First-principles data

Crystal; Space group; Case; Theory; Surface energy per unit area [J/m²]
rhombohedral B2SO6; R32, No. 155; (21-31) slab; r2SCAN+rVV10; 0.2